Task: estimate the hybrid DFT (HSE06) result for In3AuAl3Ge2 [P-62m].
Answer: calculated electronic band gap 0.00 eV

Q: What does DFT-PBEsol give for rhombohedral double perovskite Ba2BiTaO6 (-2.4% strain along [11-20], no Poisson relaxation) (remark: doubtful: the cells may differ in a second way, such as a distortion that only some of them made, so their differences needn't come from the stated change)?
A: The reciprocal of the direction-averaged inverse hole effective mass is 0.412 m0, the strain energy is 3.530 meV per atom and the uniaxial stress (tension positive) is -3.581 GPa.

Q: What does MACE-MPA-0 (machine-learned potential) give for Ba3SrAu2O [Cmmm]?
A: The maximum zone-centre vibrational frequency of the computational cell is 313.2 cm⁻¹ and the total-energy difference E − E(ordered Immm) is 59.21 meV per atom.

Task: estimate the LDA+U result for BaMoV2O8 [P-3m1].
Answer: net magnetic moment μ 0.16 μB per atom